Calculated properties

* CdHg2TeSSe (P21): GGA-PBEsol VRH shear modulus G 14.28 GPa, Young's modulus (Voigt–Reuss–Hill average) 39.11 GPa, ω_max(Γ) of the simulation cell 264.8 cm-1, enthalpy of mixing ΔH_mix from the Cmc21 end members CdHg2S2Se and CdHg2Te2Se 5.605 meV per atom, VRH Poisson's ratio 0.370, longitudinal sound speed in the polycrystalline material 3.109 km s⁻¹
* CsAsSTe (R3m): GGA-PBEsol VRH shear modulus G 18.76 GPa, Young's modulus (Voigt–Reuss–Hill average) 48.12 GPa, elastic tensor component C11 59.87 GPa, elastic tensor component C12 23.80 GPa, elastic tensor component C13 22.76 GPa
* In2AlP2Bi (P-3m1): PET-MAD-S 1.6 (machine-learned potential) VRH shear modulus G 15.81 GPa, Young's modulus (Voigt–Reuss–Hill average) 43.89 GPa, elastic tensor component C11 108.9 GPa, elastic tensor component C12 52.90 GPa, elastic tensor component C13 46.07 GPa, elastic tensor component C33 86.83 GPa
* AuPd3In2 intermetallic (Amm2, No. 38): MACE-MPA-0 (machine-learned potential) VRH shear modulus G 27.19 GPa, Young's modulus (Voigt–Reuss–Hill average) 75.35 GPa, VRH Poisson's ratio 0.386, longitudinal sound speed in the polycrystalline material 3.526 km s⁻¹, transverse sound velocity v_t of the polycrystalline aggregate 1.522 km s⁻¹, Debye temperature from elastic constants 196.8 K
* BaAg2InSn intermetallic (Imm2, No. 44): PET-OMat-S (machine-learned potential) VRH shear modulus G 10.85 GPa, Young's modulus (Voigt–Reuss–Hill average) 30.02 GPa, VRH Poisson's ratio 0.383, longitudinal sound speed in the polycrystalline material 2.879 km s⁻¹, transverse sound velocity v_t of the polycrystalline aggregate 1.252 km s⁻¹, Debye temperature from elastic constants 138.4 K
* Li6ZrSn intermetallic (Amm2, No. 38): GGA-PBEsol VRH shear modulus G 11.81 GPa, Young's modulus (Voigt–Reuss–Hill average) 31.24 GPa, VRH Poisson's ratio 0.322, longitudinal sound speed in the polycrystalline material 4.061 km s⁻¹, transverse sound velocity v_t of the polycrystalline aggregate 2.079 km s⁻¹, Debye temperature from elastic constants 259.4 K
* lanthanum yttrium rhodium carbide LaY2Rh3C6 (C2, No. 5): SevenNet-l3i5 (machine-learned potential) VRH shear modulus G 51.58 GPa, Young's modulus (Voigt–Reuss–Hill average) 137.3 GPa, ω_max(Γ) of the simulation cell 1420 cm-1, enthalpy of mixing ΔH_mix from the Amm2 end members YRhC2 and LaRhC2 6.830 meV per atom, VRH Poisson's ratio 0.331, longitudinal sound speed in the polycrystalline material 5.458 km s⁻¹
* Ge2Sn2S3Se (R3m, No. 160): PET-OMAD-S (machine-learned potential) VRH shear modulus G 22.09 GPa, Young's modulus (Voigt–Reuss–Hill average) 56.75 GPa, elastic tensor component C11 87.82 GPa, elastic tensor component C12 23.34 GPa, elastic tensor component C13 35.38 GPa, elastic tensor component C33 45.73 GPa